Simulation summary

rhombohedral Bi2 Sr1 Te4 (R3̄m), temperature: 600, bands: hse06 by Boltzmann transport at a constant relaxation time (r2SCAN's bands fitted to HSE06's, with spin-orbit coupling) → thermopower of the undoped material at 600 K -190 μV/K
wurtz-stannite Cu₂HgSiS₄ by HSE06 → computed direct gap E_g^dir 1.64 eV
Pt2AuZn (P4/mmm) by r²SCAN → rms electron velocity at the Fermi level 9.59 10⁵ m/s, plasma frequency for light polarized along a 7.52 eV, ω_p (E ∥ b) 7.52 eV, plasma frequency ω_p along c 7.21 eV
trigonal Hg1 Pd2 Te3 (P3̄m1) by PBEsol → formation energy -0.3 eV/atom